DFT results

compound & symmetry & system & functional & remark & result \\
\hline
La2AsTe & R-3m & - & r²SCAN & - & volume per atom 32.0 Å³ per atom \\
RbKAu2SeS & Amm2 & - & SCAN+rVV10 & - & formation energy from the elements -0.88 eV per atom \\
Cs2Na2SeTe & P4mm & - & SCAN0 & - & calculated Eg^dir 3.812 eV \\
Sr2HfS4 & I4/mmm & - & r2SCANh & - & optical absorption threshold at 10 per micron 2.948 eV; reflectance at 589 nm 21.20 %; n(589 nm) 2.706; imaginary part of the refractive index at 589 nm 0.027; n(193 nm) 2.340; imaginary part of the refractive index at 193 nm 1.225 \\
Li3TaSe2Te2 & Cmm2 & - & PBEsol & - & lowest zone-center optical phonon frequency (negative if imaginary) 34.45 1/cm; direction-averaged optical dielectric constant 4.013; static refractive index n(0) averaged over directions 2.003 \\
MoRh & P21/m & - & r²SCAN & - & average of the 12 shortest interatomic distances from the Mo site 2.735 Å \\
Ag2CuAsS4 & I-4 & - & PBEsol & doubtful: the gap is so narrow that the bands may be inverted & conduction-band effective mass 0.05 m_e \\
Ru2W3CN4 & P3m1 & in the unit cell of Ti2W3CN4 & r²SCAN & - & average nearest-neighbor distance 2.090 Å; average of the 6 shortest interatomic distances from the Ru site 2.228 Å \\